PET-MAD (a learned potential) predicts that a Σ13(320) Mo grain boundary with S at interstitial site 2, a vacancy at the spacious site and substitutional S at the tight site has an E_seg per defect of -2.28 eV and a grain boundary expansion of 0.895 Å. r2SCAN (our DFT code, on a learned potential's structure, mesh ang: 32) predicts that a (10-13) grain boundary in Ru with S for its tight atom has an E_seg per defect of -0.937 eV and a grain boundary energy of 0.156 J m-2. PET-MAD (a learned potential) gives a Σ7 twist (111) grain boundary in Cu with S in hole 1 and O for its roomy atom an E_seg per defect of -0.237 eV, a grain boundary energy of 0.174 J m-2 and a grain boundary expansion of 0.672 Å. PET-MAD (a learned potential) predicts that the Ru(11-23) GB with O_i at site 1 has an E_seg per defect of -1.74 eV, a grain boundary energy of 0.613 J m-2 and a grain boundary expansion of 0.420 Å. LDA (VASP, on a learned potential's structure, mesh ang: 32) gives a Σ19(116) grain boundary in Cu with its roomy atom taken out an E_seg per defect of -0.145 eV and a grain boundary energy of 1.38 J m-2. LDA (Quantum ESPRESSO, on a learned potential's structure) predicts that a Σ5(310) grain boundary in Cu with S in hole 1 and S for its tight atom has an E_seg per defect of -1.07 eV. PET-MAD (a learned potential) gives a Σ13(510) grain boundary in Cu with S in hole 1 and C in hole 2 and its roomy atom taken out and its tight atom taken out an E_seg per defect of -0.641 eV and a grain boundary expansion of 1.25 Å. r²SCAN predicts that a (20-21) ruthenium grain boundary decorated with an interstitial C atom in void 1 and a substitutional S atom on the dilated lattice site has an E_seg per defect of -1.17 eV, a grain boundary energy of -0.548 J m-2, a grain boundary expansion of 1.03 Å and an area-specific resistance of 0.9584 fΩ m². PET-MAD (a learned potential) predicts that a Σ3(111) grain boundary in Cu with O in hole 1 and O for its roomy atom and its tight atom taken out, in a 7-fold cell has an E_seg per defect of -0.344 eV, a grain boundary energy of 0.0856 J m-2 and a grain boundary expansion of 0.639 Å. PET-MAD (a learned potential) gives the Rh Σ27(115) GB with S and F interstitials at sites 1 and 2 respectively an E_seg per defect of -1.49 eV, a grain boundary energy of -1.28 J m-2 and a grain boundary expansion of 1.21 Å. PET-MAD (a learned potential) predicts that a (10-11) GB in ruthenium decorated with C in void 1 and missing both its loosely packed and its tightly packed Ru atom has an E_seg per defect of -1.71 eV, a grain boundary energy of -0.364 J m-2 and a grain boundary expansion of 0.437 Å. PET-MAD (a learned potential) gives the Ru (11-23) grain boundary (structure 2) with a vacancy at the loose site an E_seg per defect of 0.137 eV, a grain boundary energy of 3.19 J m-2 and a grain boundary expansion of 0.841 Å. PET-MAD (a learned potential) predicts that a Σ11(113) grain boundary in Cu with C in hole 1 and C for its roomy atom has an E_seg per defect of -1.09 eV, a grain boundary energy of -2.95 J m-2 and a grain boundary expansion of 1.38 Å. PET-MAD (a learned potential) gives a Σ9(221) grain boundary in Mo with its roomy atom taken out and its tight atom taken out an E_seg per defect of -1.38 eV, a grain boundary energy of 3.37 J m-2 and a grain boundary expansion of 0.601 Å. r²SCAN gives the Ru (21-30) grain boundary with substitutional O at the loose site and substitutional S at the tight site an E_seg per defect of -1.74 eV, a grain boundary energy of 0.0460 J m-2, a grain boundary expansion of 1.07 Å and an area-specific resistance of 1.209 fΩ m². PET-MAD (a learned potential) gives a Σ7 (123) boundary in iridium with sulfur replacing the host atom at its smallest-volume site an E_seg per defect of -0.138 eV and a grain boundary expansion of 0.894 Å. PET-MAD (a learned potential) gives a Σ3(111) grain boundary in W with O at interstitial site 1 and Cl at the roomy substitutional site an E_seg per defect of -3.40 eV and a grain boundary expansion of 1.91 Å. PET-MAD (a learned potential) gives a (11-23) boundary between ruthenium grains with interstitial fluorine impurities in cavities 1 and 2 an E_seg per defect of -1.86 eV, a grain boundary energy of -0.535 J m-2 and a grain boundary expansion of 0.973 Å. PET-MAD (a learned potential) predicts that a Σ13(320) Mo grain boundary with C at interstitial site 1 has an E_seg per defect of -1.67 eV, a grain boundary energy of 0.937 J m-2 and a grain boundary expansion of 0.211 Å. r²SCAN gives a (10-14) grain boundary in Ru, second form, with O in hole 2 and C in hole 3 and C for its tight atom an E_seg per defect of -1.33 eV, a grain boundary energy of -0.383 J m-2 and a grain boundary expansion of 0.739 Å. PET-MAD (a learned potential) predicts that a Σ19(116) W grain boundary with Cl at interstitial sites 1 and 3 has an E_seg per defect of -3.88 eV, a grain boundary energy of -1.58 J m-2 and a grain boundary expansion of 1.20 Å. PET-MAD (a learned potential) predicts that a Σ3(112) W grain boundary co-doped with P and H at interstitial positions 1 and 3 respectively has an E_seg per defect of -0.979 eV and a grain boundary expansion of 1.28 Å. r²SCAN predicts that the Co Σ11(113) grain boundary with B at interstitial site 1 and B substituted at the loose site has an E_seg per defect of -0.979 eV, a grain boundary energy of -2.51 J m-2, a grain boundary expansion of 1.07 Å and an area-specific resistance of 1.174 fΩ m². PET-MAD (a learned potential) predicts that a Σ3(112) rhodium grain boundary with sulfur segregated to interstitial site 1 has an E_seg per defect of -1.09 eV, a grain boundary energy of -0.136 J m-2 and a grain boundary expansion of 0.749 Å. PET-MAD (a learned potential, grain ang: 16, relaxed ang: 12) predicts that a Σ3(112) grain boundary in W with P in hole 1 has an E_seg per defect of -1.14 eV and a grain boundary expansion of 0.991 Å. PET-MAD (a learned potential) predicts that the W Σ5(310) GB with C and H interstitials at sites 1 and 2, respectively has an E_seg per defect of -1.70 eV and a grain boundary expansion of 0.531 Å. r²SCAN gives Rh Σ9(114) GB + Si_i (site 2) + B_i (site 3) + B_Rh (tight site) an E_seg per defect of -0.175 eV, a grain boundary energy of 1.04 J m-2, a grain boundary expansion of 1.03 Å and an area-specific resistance of 0.7781 fΩ m². PET-MAD (a learned potential) predicts that a Σ27(115) grain boundary in Rh with Cl in hole 1 and O in hole 3 and Si for its tight atom, in a 7-fold cell has an E_seg per defect of -1.03 eV, a grain boundary energy of 0.881 J m-2 and a grain boundary expansion of 0.543 Å. PET-MAD (a learned potential) gives a Σ13(320) Cu grain boundary with C at interstitial site 1, O at interstitial site 3 and substitutional C at the spacious site an E_seg per defect of -0.894 eV and a grain boundary expansion of 1.47 Å. PET-MAD (a learned potential) gives a Σ13(510) grain boundary in Mo with O in hole 1 and O in hole 2 and O for its roomy atom an E_seg per defect of -2.50 eV and a grain boundary expansion of 1.53 Å. PET-MAD (a learned potential, grain ang: 16, relaxed ang: 12) gives a Σ3(111) tungsten grain boundary modeled in a 3-fold supercell with an interstitial boron impurity at site 1 an E_seg per defect of -2.76 eV, a grain boundary energy of 1.52 J m-2 and a grain boundary expansion of 0.421 Å. PET-MAD (a learned potential, grain ang: 20, relaxed ang: 14) gives the B-doped Mo Σ5(310) GB (interstitial site 1) an E_seg per defect of -3.29 eV, a grain boundary energy of -1.72 J m-2 and a grain boundary expansion of 0.429 Å.